crystal	case	functional	remark	result
reaction Ru(CH2CHCHCH2)(PhEt)* → Ru(cyclo[C(CH2CH2)CHCHCHCHCH])(CH2CHCHCH2)* + H* on Ru(10-15) precovered with 11.8 H per nm²	1.69 nm² cell, PhEt: ethylbenzene	RPBE//rev-vdW-DF2	an adsorbate's ring lies on the surface, and has nearly left its metal	forward activation barrier from the adsorbed reactant 1.52 eV
the reaction CH3OH* → CH2OH* + H* on Rh(211) precovered with 1.7 (MeCp) per nm²	1.78 nm² cell	optB88-vdW//rev-vdW-DF2	the same calculation in rev-vdW-DF2 missed its lab check on clean surfaces' barriers; the layer has a lower arrangement that the search missed	forward activation barrier from the adsorbed reactant 0.67 eV; E$_a$,rev (from separately adsorbed products) 0.93 eV
reaction Co(iPr-dad)2* → Co(CH3CH(CH3)NCHCNCH(CH3)CH3)(iPr-dad)* + H* on Si-terminated CoSi2(111) precovered with 0.7 iPr-dad per nm²	1.49 nm² cell, iPr-dad: 1,4-diisopropyl-1,4-diazabutadiene	RPBE//rev-vdW-DF2	the reactant is unbound in this method, so this means little	forward activation barrier from the adsorbed reactant 1.89 eV
decomposition of SiBrCl* into SiBr* and Cl* over the Mo/Si-terminated (110) facet of MoSi$_2$ in its tetragonal phase	-	RPBE//rev-vdW-DF2	the saddle is mainly another motion than the bond's breaking	forward activation barrier from the adsorbed reactant 0.42 eV
the reaction Mo((CH3)3CN)2Cl2* → Mo((CH3)3CN)2Cl* + Cl* on Mo(110) precovered with 2.3 (CH3)3CN per nm²	1.75 nm² cell	r²SCAN+rVV10//rev-vdW-DF2	the same calculation in rev-vdW-DF2 missed its lab check on clean surfaces' barriers; it may split as it lands; the saddle has no imaginary mode on a rigid slab	forward activation barrier from the adsorbed reactant 0.23 eV
reaction Ir(EtCp)(chd)* → Ir(EtCp)* + chd* on Ir(111) precovered with 5.0 O per nm²	1.61 nm² cell, chd: 1,3-cyclohexadiene	r²SCAN+rVV10//rev-vdW-DF2	the same calculation in rev-vdW-DF2 missed its lab check on clean surfaces' barriers; an adsorbed state may be short-lived; the path may rise further; only an estimate, as no saddle converged	forward activation barrier from the adsorbed reactant 0.00 eV
reaction AlH2(N(CH3)3)* → AlH2* + N(CH3)3* on Al/Cu-terminated θ-CuAl2(101)	-	RPBE//rev-vdW-DF2	-	forward activation barrier from the adsorbed reactant 0.70 eV
decomposition of chemisorbed or physisorbed CHOH to surface-bound COH and H on Hf/N-terminated HfN(100)	-	rev-vdW-DF2	this method missed its lab check	forward activation barrier from the adsorbed reactant 1.13 eV
reaction Ni(acac)2* → Ni(acac)* + acac* on Ni/Si-terminated NiSi(111) precovered with 3.9 CH3 per nm²	1.54 nm² cell, acac: acetylacetonate	r²SCAN+rVV10//rev-vdW-DF2	the same calculation in rev-vdW-DF2 missed its lab check on clean surfaces' barriers; the path may rise further; a lower path may have been missed; only an estimate, as no saddle converged; DFT didn't follow the whole path	forward activation barrier from the adsorbed reactant 0.09 eV
Al(CH$_3$CH(CH$_2$)CH$_3$)(Me-amd)* → Al(CH$_3$CH(CH$_2$)CH$_3$)* + Me-amd* on the Al/Ru-terminated RuAl(110) surface	Me-amd: N,N'-dimethylacetamidinate	optB88-vdW//rev-vdW-DF2	the same calculation in rev-vdW-DF2 missed its lab check	forward activation barrier from the adsorbed reactant 0.33 eV
HI* → H* + I* on Al-terminated D0₂₃-ZrAl$_3$(110)	-	r²SCAN+rVV10//rev-vdW-DF2	the same calculation in rev-vdW-DF2 missed its lab check	forward activation barrier from the adsorbed reactant 0.00 eV; E$_{TS}$ relative to the gas-phase reactant -0.35 eV
decomposition of chemisorbed or physisorbed SiHCl$_3$ to surface-bound SiCl$_3$ and H on Si/Ti-terminated Ti$_5$Si$_3$(0001)	-	RPBE//rev-vdW-DF2	the program warned about an electronic state; it probably has a faster way to split	forward activation barrier from the adsorbed reactant 0.35 eV; E$_{TS}$ relative to the gas-phase reactant -1.06 eV
Ni–ligand bond scission in Ni(CH$_3$N(CH$_3$)CH$_2$CHN(CH$_3$)CH$_3$)* forming Ni* and CH$_3$N(CH$_3$)CH$_2$CHN(CH$_3$)CH$_3$* on NiAl(100) with Al termination	-	optB88-vdW//rev-vdW-DF2	the same calculation in rev-vdW-DF2 missed its lab check	forward activation barrier from the adsorbed reactant 1.18 eV
the reaction Mo((CH3)3CN)2* → Mo((CH3)3CN)* + (CH3)3CN* on Mo/N-terminated β-Mo2N(001)	-	RPBE//rev-vdW-DF2	the program warned about an electronic state	forward activation barrier from the adsorbed reactant 1.78 eV
CH$_2$OH* → HCHO* + H*, Al/Cu-terminated η2-CuAl(001), axes b < c < a	-	rev-vdW-DF2	this method missed its lab check	forward activation barrier from the adsorbed reactant 0.63 eV